We ran r²SCAN+rVV10 on a shorted capacitor of wurtzite Al0.67Sc0.33N (0001) between Mo(110) electrodes (8 cation planes thick, ordered alloy with zigzag chains of the rarer cation, bcc Mo strained to fit the film, abrupt single-domain model, with Pt in place of the metal of the electrode's first plane at its top interface, polarized toward the top interface) (remark: not checked against measurements; an electrode reconstructed) and found that its P$_{⊥}$(mid-film)/P$_{⊥}$(bulk) is 103 %. We ran r²SCAN+rVV10 on a shorted capacitor of polar (Pca21) ZrO2 (111) between Ru(0001) electrodes (6 cation planes thick, hcp Ru strained to fit the film, abrupt single-domain model, polarization counted from cubic fluorite, with 1 O removed for each outermost cation at its top interface, polarized toward the top interface) (remark: not checked against measurements) and found that its P$_{⊥}$(mid-film)/P$_{⊥}$(bulk) is 84 %. We ran r²SCAN+rVV10 on FE Hf$_{0.5}$Zr$_{0.5}$O$_{2}$(001) (Pca2_1) between Si-terminated CoSi$_{2}$(001) plates with no voltage across them (8 cation planes thick, ordered alloy, fluorite-type CoSi2 strained to fit the film, abrupt single-domain model, polarization counted from cubic fluorite, with 1/2 O added and 1/2 H added for each outermost cation at its top interface, polarized away from the top interface) (remark: not checked against measurements; the electrode is strained by up to 5.1%; an electrode reconstructed) and found that its P$_{⊥}$(mid-film)/P$_{⊥}$(bulk) is 85 %.